Simulation summary

[PBEsol] NiAs-type MnSb (P6_3/mmc, no. 194): plasma frequency of the majority-spin carriers = 4.3 eV, majority-spin DOS at E_F = 0.30 per eV per atom, EPC constant λ (majority spin) = 0.48, transport EPC parameter in the majority spin channel = 0.47, plasma frequency of the minority-spin carriers = 2.0 eV, density of states at the Fermi energy in the minority spin channel = 0.49 per eV per atom
[r2SCAN] Ag2Nb4O11 (Cc, no. 9) (remark: signs depend on the cell's orientation): piezoelectric tensor component e11 = 0.86 C m⁻², piezoelectric tensor component e12 = -0.11 C m⁻², piezoelectric tensor component e13 = -0.14 C m⁻², piezoelectric tensor component e15 = 1.46 C m⁻², piezoelectric tensor component e24 = 6.79 C m⁻², piezoelectric tensor component e26 = -2.56 C m⁻²
[r2SCAN] NaScS2 (R-3m, no. 166): theoretical smallest valence-to-conduction band separation at the same k-point = 2.82 eV
[r2SCAN with spin–orbit coupling] YbCd2Sb2 (P-3m1), electrons (remark: The undoped crystal's own electrons and holes change the coefficient by 10 μV/K or more up to 10²⁰ per cm³ at 300 K, up to 10²⁰ at 600 K and up to 10²¹ at 900 K, and the second set's often at heavier doping and lower temperature too. Those values hang on the overlap, and on giving electrons and holes the same relaxation time. r2SCAN can close a real gap): Seebeck coefficient at 300 K and a carrier concentration of 1e+18 cm⁻³ = -46 μV K⁻¹, Seebeck coefficient at 300 K and a carrier concentration of 1e+19 cm⁻³ = -46 μV K⁻¹, Seebeck coefficient at 300 K and a carrier concentration of 1e+20 cm⁻³ = -45 μV K⁻¹, Seebeck coefficient at 300 K and a carrier concentration of 1e+21 cm⁻³ = -32 μV K⁻¹
[r2SCAN] Sr2RhNbO6 (Fm-3m): Nb–O nearest-neighbor distance = 1.97 Å, Rh–O nearest-neighbor distance = 2.01 Å, Sr–O nearest-neighbor distance = 2.81 Å
[HSE06 with spin–orbit coupling] As2Se2S (R-3m, no. 166), electron carriers: Seebeck coefficient at 900 K and a carrier concentration of 1e+18 cm⁻³ = -450 μV K⁻¹, Seebeck coefficient at 900 K and a carrier concentration of 1e+19 cm⁻³ = -363 μV K⁻¹, Seebeck coefficient at 900 K and a carrier concentration of 1e+20 cm⁻³ = -207 μV K⁻¹, Seebeck coefficient at 900 K and a carrier concentration of 1e+21 cm⁻³ = -110 μV K⁻¹
[r2SCAN+U] SrV2O(PO4)2 (Pnma, no. 62): Sr RMS displacement per axis at 298 K = 0.098 Å, V RMS displacement per axis at 298 K = 0.069 Å, P RMS displacement per axis at 298 K = 0.076 Å, O RMS displacement per axis at 298 K = 0.103 Å
[HSE06 with spin–orbit coupling] Ag2CuPTe4 (I-4): undoped electrical conductivity over relaxation time at 300 K = 0.0011 ×10¹⁸ per Ω m s, undoped electrical conductivity over relaxation time at 600 K = 0.11 ×10¹⁸ per Ω m s, undoped electrical conductivity over relaxation time at 900 K = 0.66 ×10¹⁸ per Ω m s
[r2SCAN+rVV10] PtSe4 (P2_1/c, no. 14), at 600 K: median v_g of heat-carrying phonons along the direction of lowest κ = 1.4 km s⁻¹, κ-weighted median phonon lifetime for transport along the least conductive direction = 25 ps
[r2SCAN] La2GeS5 (P2_1/c, no. 14), at 300 K: 50% quantile of the κ_L-weighted phonon frequency distribution for a 100 nm grain size = 42 cm⁻¹, 90% quantile of the κ_L-weighted phonon frequency distribution for a 100 nm grain size = 99 cm⁻¹
[r2SCAN with spin–orbit coupling] ordered Mg0.125Zn0.875O (P3m1, no. 156): n_i(900 K) = 5.9e+15 cm⁻³
[HSE06 with spin–orbit coupling] half-Heusler NbIrGe (F-43m, no. 216), p-type transport: Seebeck coefficient at 600 K and a carrier concentration of 1e+18 cm⁻³ = 734 μV K⁻¹, Seebeck coefficient at 600 K and a carrier concentration of 1e+19 cm⁻³ = 536 μV K⁻¹, Seebeck coefficient at 600 K and a carrier concentration of 1e+20 cm⁻³ = 342 μV K⁻¹, Seebeck coefficient at 600 K and a carrier concentration of 1e+21 cm⁻³ = 170 μV K⁻¹